Within PBEsol, WMnB8 (tungsten manganese boride) (space group P2/m, no. 10) is found to have a mean distance from the W site to its 12 nearest neighbours of 2.254 Å.